Calculated properties

Compound, System, Theory, Remark, Mean nearest-neighbour distance of lead [Å], Shortest Pb nearest-neighbor distance [Å], Longest bond distance from Pb to its first coordination shell [Å], Pb off-center displacement [Å], Mean NN distance dNN of the replaced atom (undoped host) [Å], ⟨Δa/a⟩ expected on full cell relaxation [%]
lead-doped 4H-SiC (P6_3mc) containing 3.0×10²¹ cm⁻³ of substitutional Pb_C (6.25% of that sublattice), "neutral dopants in periodic images, 4 Si neighbours (hexagonal site), cell of undoped host at r2SCAN, 3m", r2SCAN meta-GGA, "not checked against measurements; the structure may be peculiar to so small a cell; another form is close in energy, and other methods may prefer it", 2.373, 2.321, 2.391, 0.00, 1.886, 2.430